Q: What does r²SCAN give for ScAg2Au8 [C2/m]?
A: The 44 component of the elastic stiffness tensor in Voigt notation is 50.1 GPa, the 55 component of the elastic stiffness tensor in Voigt notation is 25.5 GPa, the 66 component of the elastic stiffness tensor in Voigt notation is 42.5 GPa, the 15 component of the elastic stiffness tensor in Voigt notation is -8.2 GPa, the 25 component of the elastic stiffness tensor in Voigt notation is -2.5 GPa and the 35 component of the elastic stiffness tensor in Voigt notation is 9.9 GPa.